Computed values

| compound | symmetry | system | method | remark | result |
|---|---|---|---|---|---|
| GaAs | F-43m | Be_Ga at the Ga core of the 90° Shockley partial dislocation, Burgers vector 1/6⟨112⟩, line along ⟨110⟩, glide plane (111), core structure: glide set, with the double-period reconstruction, one defect per 16.0 Å of line | r2SCAN | this method missed its lab check in Si; includes the potential of a charged line, which depends on the cell | binding energy to the dislocation (positive = attractive) for a mid-gap Fermi level, charge state +1 at the core and -1 in the bulk 0.11 eV; binding energy to the dislocation in charge state -1 (positive = attractive) -0.23 eV |
| SiC | P63mc | carbon interstitial at the 30-degree C-core basal-plane Shockley partial, 4H polytype, Burgers vector 1/3⟨1-100⟩, line along ⟨11-20⟩, glide plane (0001), core structure: glide set, with its core atoms paired along the line, one defect per 12.3 Å of line | r2SCAN | this method missed its lab check in Si; the core shifts or is rebuilt, so it depends on the defects' spacing | segregation energy to the dislocation with E_F at VBM + 0.44 eV, sign chosen so that positive means attraction 4.38 eV; segregation energy to the dislocation with E_F at VBM + 1.85 eV, sign chosen so that positive means attraction 4.77 eV |
| GaN | P63mc | interstitial F at the threading mixed (a+c) dislocation, slip vector 1/3⟨11-23⟩, slip plane (1-100), line sense [0001], minimum-energy core found, single defect in a cell 10.4 Å long along the line | HSE06 on r2SCAN geometries | the same calculation in r2SCAN missed its lab check in Si; the core shifts or is rebuilt, so it depends on the defects' spacing; may not be converged with the cell's size | binding energy to the dislocation (positive = attractive) for a mid-gap Fermi level, charge state 0 at the core and -1 in the bulk 3.43 eV; binding energy to the dislocation in charge state +2 (positive = attractive) 5.25 eV; binding energy to the dislocation in charge state -1 (positive = attractive) 3.29 eV |
| Ni | Fm-3m | substitutional Ti on the Ni site at the 1/2⟨110⟩ edge dislocation, dislocation with b = 1/2⟨110⟩ lying along ⟨112⟩ in the (111) slip plane, defect–image distance 8.7 Å along the line | r2SCAN on RPBE geometries | this method missed its lab check | E_b to the dislocation, positive if attractive 0.43 eV |